Within r2SCAN + spin-orbit coupling, langbeinite-type Rb2Cd2Be3F12 is found to have an energy separation of the spin-split valence bands of 2 meV and a magnitude of the conduction-band spin splitting of 0.00 meV.
Within r2SCAN+rVV10, elpasolite Cs2NaLaBr6 (Fm-3m) is found to have an energy spacing of the two uppermost valence bands of 0.00 eV.
Within r²SCAN, YZn (Cmcm, No. 63) is found to have a ⟨q_Bader⟩(Y) of 1.45 e and a ⟨q_Bader⟩(Zn) of -1.45 e.
La2NiTiS5 (Cmc21, No. 36) was studied in r²SCAN, where its Vzz(Ni) equals -2.82 ×10²¹ V/m², its (Vxx − Vyy)/Vzz at the Ni site equals 0.84, its magnitude of CQ(Ni) equals 11.0 MHz, its highest ν_NQR(Ni) equals 6.13 MHz, its Vzz(Ti) equals -4.11 ×10²¹ V/m² and its (Vxx − Vyy)/Vzz at the Ti site equals 0.83.
Within r²SCAN, Ag2HgSiSe2S2 (C2, No. 5) is found to have a Vzz(S) of 9.76 ×10²¹ V/m², a (Vxx − Vyy)/Vzz at the S site of 0.73, a magnitude of CQ(S) of 16.4 MHz and a highest ν_NQR(S) of 8.89 MHz.
Fr2Cu3NiF10 (P-1, No. 2) was studied in r2SCAN+U shifted to the HSE06 gap, where its RI at 589 nm (vibration direction 29° from b) equals 1.54, its principal refractive index at 589 nm (axis inclined 31° to c) equals 1.58 and its refractive index at 589 nm for light polarized at 57° to a equals 1.59.
Y2Mn17C2 (P1, No. 1) was studied in r²SCAN, where its saturation magnetization equals 0.12 T and its DOS spin polarization at EF equals 1 %.
Within r²SCAN, Pd6InSb2 (P-62m) is found to have a free-carrier plasma energy without interband screening of 3.62 eV, a minimum Drude plasma frequency over polarization directions of 3.44 eV, a lowest plasmon energy of 16.44 eV, a plasmonic quality factor −ε1/ε2 at 633 nm of 0.43, a solar absorptance αs (opaque) of 38 % and a daylight transmittance of a 10 nm film of 27 %.